First-principles data

Compound  Method  Adsorption energy of atomic oxygen at 1/4 monolayer coverage [eV]  Differential E<sub>ad</sub> of O (θ from 1/4 to 1/2 ML) [eV]  Work function at 1/4 ML relative to the clean surface [eV]
atomic oxygen on the Tc monolayer supported on Au(111) at a strain of -0.5%  HSE06  -4.70  -4.11  -0.63